First-principles data

[r2SCAN+U] Ag2 Cl6 Cu1 Li1 [#1]: net spin moment = 0.00 μB per atom
[r²SCAN] Cr1 Pt1 Ru1 W1 [#47]: net spin moment = 0.00 μB per atom
[r2SCAN+rVV10] C16H19CrS2 [#2]: net spin moment = 0.00 μB per atom
[r2SCAN+rVV10] Mn1 Te4 V1 [#10]: net spin moment = 0.76 μB per atom
[r2SCAN+U] Fr2 Np1 O4 [#139]: net spin moment = 0.00 μB per atom
[r2SCAN+rVV10] I6 La1 Pu2 [#12]: net spin moment = 1.35 μB per atom
[r²SCAN] Fe3 O1 Pt1 [#221]: net spin moment = 2.02 μB per atom
[r2SCAN+U] NaLi2CeBr6 [R3]: net spin moment = 0.10 μB per atom
[r2SCAN+U] barium chromate(V) [#5]: net spin moment = 0.15 μB per atom
[r²SCAN] Mn2 Na3 S6 U1 [#12]: net spin moment = 0.08 μB per atom
[r²SCAN] Cr1 Mo3 Nb4 [#123]: net spin moment = 0.00 μB per atom
[r2SCAN+rVV10] vanadium diselenide [#166]: net spin moment = 0.36 μB per atom